Calculated properties

Within Boltzmann equation in the hybrid HSE06, ordered Cd$_{0.25}$Zn$_{0.75}$S [P3m1] is found to have an off-diagonal share of the lattice thermal conductivity at 300 K in an HSE06 BTE calculation of 0.68 %, a κ$_{ph}$ anisotropy ratio (max/min, 300 K, HSE06-BTE) of 1.28, a lattice thermal conductivity along the least conductive direction at 300 K (BTE, HSE06) of 11.24 W m-1 K-1, a mean relative phonon linewidth at 300 K (BTE, HSE06) of 1.87 % and a κ$_l$,avg (HSE06, T = 300 K) of 13.3 W m-1 K-1.
ScCuSrS$_3$ [Cmcm] was studied in Boltzmann equation in the hybrid HSE06, where its off-diagonal share of the lattice thermal conductivity at 300 K in an HSE06 BTE calculation equals 7.85 %, its κ$_{ph}$ anisotropy ratio (max/min, 300 K, HSE06-BTE) equals 2.15, its lattice thermal conductivity along the least conductive direction at 300 K (BTE, HSE06) equals 1.80 W m-1 K-1, its mean relative phonon linewidth at 300 K (BTE, HSE06) equals 2.79 % and its κ$_l$,avg (HSE06, T = 300 K) equals 2.52 W m-1 K-1.
Within Boltzmann equation in the hybrid HSE06, NiY$_2$BaO$_5$ [Immm] is found to have an off-diagonal share of the lattice thermal conductivity at 300 K in an HSE06 BTE calculation of 18.32 % and a mean relative phonon linewidth at 300 K (HSE06) of 5.5 %.
Ca2LaSnN [P4/mmm] was studied in Boltzmann equation in the hybrid HSE06, where its off-diagonal share of the lattice thermal conductivity at 300 K in an HSE06 BTE calculation equals 7.76 % and its mean relative phonon linewidth at 300 K (BTE, HSE06) equals 5.95 %.